Simulation summary

| crystal | space group | system | theory | remark | electron affinity (EA) [eV] |
|---|---|---|---|---|---|
| orthorhombic ScAsSe(001) slab | Pnma, #62 | t_film = 9.0 Å | HSE06 hybrid DFT | - | 4.33 |
| Ba2AuN | R3m | (11-20) surface, 4.0 Å film | r2SCAN meta-GGA | - | 1.49 |
| Hf5S7Se3 | - | sheet | r2SCAN meta-GGA | - | 4.98 |
| HoOH | F-43m | (110) surface, 3.7 Å film | HISS | - | 1.24 |
| Rb2GeClBr3 | Immm | (100) surface, 7.8 Å film | HSE06 hybrid DFT | - | 2.87 |
| HfTe2Cl2 | C2/m | (001) surface, 12.9 Å film | HSE06 hybrid DFT | - | 4.48 |
| HfTi2SiC4 | P3m1 | (11-20) surface, 8.4 Å film | HSE06 hybrid DFT | - | 2.75 |
| monoclinic NiYF5(110) slab | C2/c, #15 | t_film = 10.1 Å | BEEF-vdW | not the ground state | 6.55 |